First-principles data

Q: What does ωB97X-D3(BJ) give for the formation of WO(HCOO)(OH)Cl2 from WO2Cl2 and HCOOH via gas-phase addition?
A: The q(W) (Hirshfeld, product) is 0.78 e.

Task: estimate the PBEsol result for Al-site Ge impurity at the 60° dislocation (b = 1/2⟨110⟩) in Al [Fm-3m] (slip vector 1/2⟨110⟩ on (111), line sense along ⟨110⟩, one defect per 8.5 Å of dislocation length).
Answer: shortest interatomic distance to Ge at the core 2.74 Å, Löwdin charge on Ge at the dislocation core -0.08 e, distance of the lowest-energy site from the dislocation core centre 3.2 Å and percentage excess in Voronoi volume at its preferred site in the pristine core 6.3 %

Task: estimate the r²SCAN+rVV10 result for the band of the bend of CH bonded to two C and three W (mixed with the C-C stretch of CH bonded to two C and two W; bend of CH bonded to two C and W; the 2nd highest in wavenumber of 3 such; one mode per cell) at the reacting site after the step RuCp2 → Ru(C5H5)* + C5H5* on pristine W(110) slab (1.1 nm² surface cell) (remark: not checked against measurements; the product may have lower forms).
Answer: infrared band strength per cell for out-of-plane polarisation 0.0 km/mol

Q: What does r²SCAN+rVV10//rev-vdW-DF2 give for cyclo[CH2CH2CH2CH2CH2CH2CH2CH]_ads → cyclo[CH2CH2CH2CH2CH2CH2CHCH]_ads + H_ads at the rhodium (100) surface (remark: not checked against measurements)?
A: The ΔE_rxn (species adsorbed separately) is -0.73 eV.

Task: estimate the HSE06 result for H at an interstitial site paired with a Hf-for-Ge substitution in alpha-quartz GeO2 (charge 0, spin 1/2, about C1 symmetry, nucleus: O with 1 Ge at 1.72 Å and 1 Hf at 1.93 Å, 3.38 Å from the atom with the most spin) (remark: this charge is never the stable one).
Answer: Np↑ − Np↓ in the atom's PAW sphere 0.005 electrons

Task: estimate the HSE06 on r²SCAN geometries result for an O atom (bonded to 4 In; 2.63 Å from the defect) at an O vacancy (charge 0; the missing O was bonded to 2 In and 2 Zn; nearest metals Zn at 1.7 Å, In at 2.1 Å, In at 2.1 Å, Zn at 2.7 Å and Zn at 3.3 Å) in amorphous oxide of In and Zn in the atomic ratio 1:2 (remark: such values missed their lab check; a learned potential made the glass; it may ionize in a larger cell).
Answer: oxygen-17 quadrupolar coupling C_Q 2.23 MHz

Q: What does r2SCAN give for an In atom (bonded to 5 O; 3.15 Å from the defect) at an O vacancy (charge +2; the missing O was bonded to 4 In; nearest metals In at 2.0 Å, In at 2.3 Å, In at 2.5 Å, In at 2.6 Å and In at 3.1 Å) in amorphous InGaZnO_x (In/Ga/Zn molar ratio 4/1/1) (remark: not checked against measurements; a learned potential made the glass; includes a lasting rearrangement of the glass; without the cell's charged background, about 0.2 eV higher per unit of positive charge; with the core hole its sign may differ)?
A: The initial-state ΔBE(In 1s) vs. the In mean in the defect-free film is 0.20 eV and the initial-state In 1s core-level shift (CLS) from the same atom's binding energy in the pristine structure is -0.18 eV.

Q: What does PBEsol ΔSCF on r²SCAN+rVV10 geometries give for a surface N atom (bonded to H and 3 Si; donating an H bond to O; 2.0 Å below the adsorbate-free surface's top heavy atom) beside intact adsorbed HfI4 on a-Si2N2O terminated by NH2 (1.7 nm⁻²), OH (3.4 nm⁻²) and NH (3.4 nm⁻²) (coverage = 0.85/nm2) (remark: its lab check passed, but had no case like this; one small patch, and a learned potential made the glass; the surface is metastable, as it has a lower form; a bond of the surface opens)?
A: The binding energy Eb of the nitrogen 1s level with respect to the vacuum level of the surface without adsorbates (calibrated to one measured line) is 403.89 eV and the ΔEB(N 1s) relative to the substrate line is 1.60 eV.

Q: What does HSE06+D3(BJ)//r²SCAN+rVV10 give for Zn_4 on monolayer h-BN (no chemical reaction with the support) (remark: the same calculation in r2SCAN+rVV10 missed its lab check)?
A: The total energy difference, heaped or upright configuration minus flat-lying configuration is -0.32 eV.

Task: estimate the r2SCAN result for a Ga atom (neighbours O at 1.81, 1.82 and 1.85 Å; H at 1.64 Å; nearest metal Zn at 2.90 Å; 1.64 Å from the defect) at an O vacancy holding two H (charge 0; as two H on metals; the missing O was bonded to 1 Ga and 3 Zn; nearest metals Ga at 1.6 Å, Zn at 2.1 Å, Zn at 2.2 Å, Zn at 3.0 Å and Zn at 3.5 Å) in amorphous oxide of Ga and Zn in the atomic ratio 1:5 (remark: not checked against measurements; a learned potential made the glass; includes a lasting rearrangement of the glass; with the core hole its sign may differ).
Answer: initial-state ΔBE(Ga 1s) vs. the Ga mean in the defect-free film 0.12 eV and initial-state Ga 1s core-level shift (CLS) from the same atom's binding energy in the pristine structure 0.69 eV

Task: estimate the HISS + one-dimensional multiphonon theory with HSE06 coupling result for a Mg-for-Si substitution in zinc blende SiC (total spin moment of 1 μB in the -1 charge state and 0 μB in the -2 charge state) (remark: such values missed their lab check badly, and real capture can be far faster).
Answer: electron-capture cross section of the -1 charge state at room temperature, direct multiphonon process 2.8e-20 cm²

Task: estimate the HSE06-D3(BJ)//r²SCAN+rVV10 result for the reaction O-H* + ZrCp(NMe2)3 → O-Zr(C5H5)(NMe2)2* + HNMe2 (first ligand exchange) on hydroxylated α-phase Al2O3(0001) slab with 5.1 on-top OH and 5.1 bridging OH per nm² (1.37 nm² supercell) (remark: not checked against measurements; other bonds change too).
Answer: reaction energy with both reactants and products at infinite separation -1.49 eV, E(adsorbed products) − E(separated reactants), before desorption -2.20 eV and desorption energy of the gaseous product 0.72 eV

Q: What does HSE06 give for the oxygen vacancy with an added hydrogen atom near the interface of Al2O3 deposited on Al0.25Ga0.75N(0001) (0.8 Å into amorphous Al2O3 from interface 1 (Ga face, (0001), of Al0.25Ga0.75N)) (remark: one site in one model; a nearby site is lower; a lower state of another sort isn't counted; a lower structure may be missing; not checked against measurements)?
A: The energy change upon passivation, with atoms supplied by or released as H2 molecules and the Fermi energy at the center of the Al0.25Ga0.75N bandgap (negative when exothermic) is -0.64 eV.

Task: estimate the HISS result for an O vacancy defect paired with a C-for-Si substitution in low quartz (SiO2) (overall spin moment 1 μB when the defect charge is +1, 0 μB when it is 0, metastable arrangement when it is 0) (remark: one charge is never the lowest (negative U); one vibration describes it poorly; such barriers missed their lab check, and real ones can be far lower).
Answer: hole capture barrier from Marcus theory (initial charge state 0) 0.02 eV

Q: What does r²SCAN ΔSCF give for the metal atom (of those within 4 Å) whose 1s level changes most at interstitial H (charge +1) in amorphous oxide of Ga and Zn in the atomic ratio 1:1 (remark: not checked against measurements; a learned potential made the glass; without the cell's charged background, about 0.2 eV higher per unit of positive charge; some sites include a lasting rearrangement of the glass)?
A: The Zn 2p BE shift vs. the defect-free film's Zn mean (lowest of 14 Zn sites) is -0.18 eV and the highest zinc 2p binding-energy shift among the 14 sites occupied by zinc, with that element's mean in the defect-free film taken as zero is 0.92 eV.

Q: What does RPBE on r²SCAN geometries give for a Cr-for-Si substitution in RhSi [Pnma] (remark: not checked against measurements)?
A: The solution energy of Cr relative to bulk Cr and bulk Si is 2.76 eV.